GGA-PBE predicts that the (001) facet of krutaite (copper diselenide) (thickness t = 9.1 Å) has a density of states within about 0.2 eV of the Fermi energy of 0.673 states/eV per atom.

PW91 predicts that the (11-20) surface of WC-type ZrS (space group P-6m2) (3.5 Å film) has a work function Φ of 4.08 eV.

r2SCAN+D4 predicts that the strontium copper oxide SrCu2O3 (space group Pmmn, orthorhombic) has a density of states within about 0.4 eV of the Fermi energy of 0.291 states/eV per atom.

GGA-PBE gives the (11-20) facet of ZnCdSSe (space group P3m1, trigonal) (thickness t = 4.1 Å) a CBM depth below vacuum of 3.63 eV.

MACE-MPA-0 (machine-learned potential) predicts that Mg substituting for Al (site 2 of 2) in gallium aluminum arsenide GaAlAs2 (space group R3m, rhombohedral) (sublattice concentration 1/8) has a substitution energy of 0.47 eV.

EAM (force field) gives the (110) facet of Fe2CoCu intermetallic (space group Pmmm, orthorhombic) (thickness t = 4.2 Å) a surface energy σ of 1.50 J m⁻².

GGA-PBE gives a (010)-oriented film of ZrO2 (zirconia) (thickness of about 8 Å, with substitution of the outermost Zr by Sn) an ionization energy of 5.83 eV.

GGA-PBEsol predicts that the (100) surface of Hf2PbSi (space group Pmn21) (7.9 Å film) has a calculated bandgap energy of 0.00 eV.